When Se replacing P (site 1 of 3) in Co12 P7 Y2 (space group P-6) (1 in 14) is calculated with LDA (remark: doubtful: the cells may differ in a second way, such as a distortion that only some of them made, so their differences needn't come from the stated change), the electronic DOS in a window of about ±0.4 eV centered on the Fermi energy is 0.781 states/eV per atom, the spin polarisation in the vicinity of the Fermi level is -4.25 %, the net spin magnetisation per cell is 7.473 Bohr magnetons and the largest single-site spin moment (m_max) is 0.547 Bohr magnetons. We ran HSE06 on Ga substituting for Al in MgY2Al (space group P4/mmm) (1 in 8) and found that its electronic DOS in a window of about ±0.4 eV centered on the Fermi energy is 0.554 states/eV per atom.